{"compound": "SrTh2B2O8", "space_group": "R-3m", "method": "r2SCAN+rVV10", "ΔE_f [eV/atom]": -3.38}
{"compound": "BaLu2S4", "space_group": "Pnma", "method": "DFT-r2SCAN", "ΔE_f [eV/atom]": -2.43}
{"compound": "Na2PbNiO4", "space_group": "Pbcm", "method": "r2SCAN+U", "ΔE_f [eV/atom]": -1.45}
{"compound": "Nb2CSe2", "space_group": "P-3m1", "method": "r2SCAN+D4", "ΔE_f [eV/atom]": -0.93}